interstitial H near the interfaces of the Si(001)/SiO2/ZrO2 stack, interface 3, second contact of SiO2 with ZrO2, 2.7 Å into a-SiO2, charge +1: bonded to 1 O, charge -1: bonded to 1 Si by HSE06 (remark: one site in one model; shallow levels aren't counted) → equilibrium trap charge state with E_F at E_v of Si 1 e, stable charge state with the Fermi level at the conduction band minimum of Si -1 e